Q: What does vdW-DF-C09 give for Ta$_{4}$P$_{4}$Te$_{3}$Se (C2)?
A: The density of states within about 0.4 eV of the Fermi level is 0.429 states/eV per atom.

Q: What does LDA give for Pt$_{2}$SnPb (P$\bar{6}$m2)?
A: The density of states within about 0.4 eV of the Fermi level is 0.411 states/eV per atom and the energy of mixing from PtSn and PtPb in the P63/mmc structure is 12.47 meV/atom.

Task: estimate the r2SCAN result for YSc5N4 (C2/m).
Answer: density of states within about 0.4 eV of the Fermi level 0.358 states/eV per atom, highest zone-centre vibration of the computed cell 562.2 cm⁻¹ and energy of mixing from Sc3N2 and Y3N2 in the P-3m1 structure 35.60 meV/atom

Task: estimate the r2SCAN result for HfTa3Si2 (Fmm2).
Answer: density of states within about 0.4 eV of the Fermi level 0.519 states/eV per atom

Q: What does r2SCAN give for Hg$_{2}$Sn$_{2}$BiAs$_{3}$ (C2)?
A: The density of states within about 0.4 eV of the Fermi level is 0.086 states/eV per atom and the energy of mixing from HgSnAs2 and HgSnBi2 in the I-42d structure is 17.33 meV/atom.

Q: What does optB86b-vdW give for TaNb$_{3}$V$_{4}$Al$_{4}$ (Pmm2) (+1% biaxial strain in the (001) plane)?
A: The density of states within about 0.4 eV of the Fermi level is 0.913 states/eV per atom.

Q: What does AM05 give for Y6InBiO2 (Fm-3m)?
A: The density of states within about 0.4 eV of the Fermi level is 0.855 states/eV per atom.

Task: estimate the r2SCAN result for Sc3CoIrSn (I4/mmm) (remark: doubtful: it relaxed to a cell whose proportions differ from the given one's by over 8%).
Answer: density of states within about 0.4 eV of the Fermi level 0.351 states/eV per atom, spin polarisation near the Fermi level 20.23 %, shear modulus (Hill average) 49.97 GPa, Young's modulus (Hill average) 129.8 GPa, highest zone-centre vibration of the computed cell 305.6 cm⁻¹ and largest spin moment on one atom 1.630 μB

Task: estimate the LDA result for MoSnO$_{2}$ (C2/m) (remark: doubtful: the run may have ended in a false, metastable or unconverged electronic or spin state).
Answer: density of states within about 0.4 eV of the Fermi level 0.800 states/eV per atom and largest spin moment on one atom 0.000 μB

Task: estimate the LDA result for Y$_{2}$Co$_{2}$Ga (Immm).
Answer: density of states within about 0.4 eV of the Fermi level 0.912 states/eV per atom

Q: What does HISS give for PdCu$_{3}$ (R$\bar{3}$m)?
A: The density of states within about 0.4 eV of the Fermi level is 0.223 states/eV per atom.

Task: estimate the r²SCAN+rVV10 result for RuPdO$_{4}$ (Cmmm).
Answer: density of states within about 0.4 eV of the Fermi level 0.568 states/eV per atom

Task: estimate the PBEsol result for Sc$_{2}$PS (P4/mmm).
Answer: density of states within about 0.4 eV of the Fermi level 0.355 states/eV per atom, shear modulus (Hill average) 73.83 GPa, Young's modulus (Hill average) 180.5 GPa, highest zone-centre vibration of the computed cell 351.7 cm⁻¹, Poisson's ratio (Hill average) 0.222 and longitudinal speed of sound in a polycrystal 7.556 km/s

Q: What does HSEsol give for Co$_{3}$Ni (Pm$\bar{3}$m)?
A: The density of states within about 0.4 eV of the Fermi level is 0.427 states/eV per atom, the spin polarisation near the Fermi level is -51.20 % and the largest spin moment on one atom is 2.031 μB.

Q: What does PBEsol give for CdSi (Cmcm)?
A: The density of states within about 0.4 eV of the Fermi level is 0.350 states/eV per atom.

Task: estimate the HSE06 result for BeCdSn2Sb2As2 (Fmm2).
Answer: density of states within about 0.4 eV of the Fermi level 0.054 states/eV per atom and energy of mixing from BeCdSn2As4 and BeCdSn2Sb4 in the I-42m structure 25.90 meV/atom

Task: estimate the OFR2 result for La6Zn4AlIn (I4/mmm).
Answer: density of states within about 0.4 eV of the Fermi level 0.942 states/eV per atom

Task: estimate the PBEsol result for Ir$_{2}$ZnZr (I4/mmm).
Answer: density of states within about 0.4 eV of the Fermi level 0.236 states/eV per atom and highest zone-centre vibration of the computed cell 242.3 cm⁻¹

Task: estimate the LAK result for InBi (F-43m).
Answer: density of states within about 0.4 eV of the Fermi level 0.080 states/eV per atom

Task: estimate the PBEsol result for Ag$_{5}$Sn (P2/m).
Answer: density of states within about 0.4 eV of the Fermi level 0.291 states/eV per atom

Q: What does LDA give for Sc$_{2}$BiSbSe$_{2}$ (P4mm)?
A: The density of states within about 0.4 eV of the Fermi level is 0.436 states/eV per atom and the energy of mixing from ScSbSe and ScBiSe in the P4/nmm structure is 2.618 meV/atom.

Q: What does N12 give for Nb$_{4}$VW$_{3}$Al$_{4}$ (P2/m)?
A: The density of states within about 0.4 eV of the Fermi level is 0.735 states/eV per atom and the energy of mixing from NbVAl and NbWAl in the Imma structure is -2.710 meV/atom.

Q: What does r²SCAN+D3(BJ) give for Pt3STe3Se2 (R3)?
A: The density of states within about 0.4 eV of the Fermi level is 0.294 states/eV per atom and the highest zone-centre vibration of the computed cell is 255.3 cm⁻¹.

Q: What does PBEsol give for TaNbCo$_{6}$Al$_{4}$ (I4/mmm)?
A: The density of states within about 0.4 eV of the Fermi level is 0.588 states/eV per atom.

Q: What does r²SCAN-L give for NbWIrO9 (P3m1)?
A: The density of states within about 0.4 eV of the Fermi level is 0.371 states/eV per atom.

Task: estimate the HSE06 result for Ta$_{10}$MoW (C2/m).
Answer: density of states within about 0.4 eV of the Fermi level 0.905 states/eV per atom and highest zone-centre vibration of the computed cell 213.6 cm⁻¹

Q: What does PBEsol give for YZrB$_{4}$ (P6/mmm) (1 + 1 superlattice)?
A: The density of states within about 0.4 eV of the Fermi level is 0.239 states/eV per atom, the shear modulus (Hill average) is 202.2 GPa, the Young's modulus (Hill average) is 458.1 GPa, the elastic constant C11 is 489.4 GPa, the elastic constant C12 is 45.79 GPa and the elastic constant C13 is 102.6 GPa.

Task: estimate the optB88-vdW result for Mo$_{3}$SnS$_{7}$Te (P3m1) (+0.5% uniaxial strain along [1-100]).
Answer: density of states within about 0.4 eV of the Fermi level 0.098 states/eV per atom

Task: estimate the BLYP result for SrNiAuZn$_{2}$ (Cmcm).
Answer: density of states within about 0.4 eV of the Fermi level 0.519 states/eV per atom and highest zone-centre vibration of the computed cell 214.1 cm⁻¹

Task: estimate the rVV10 result for ZrTiNbGa (Cmm2).
Answer: density of states within about 0.4 eV of the Fermi level 1.097 states/eV per atom

Task: estimate the LDA result for MgLaAgSi$_{2}$ (F222).
Answer: density of states within about 0.4 eV of the Fermi level 0.384 states/eV per atom

Task: estimate the PBEsol result for RhO$_{2}$ (R$\bar{3}$m).
Answer: density of states within about 0.4 eV of the Fermi level 0.791 states/eV per atom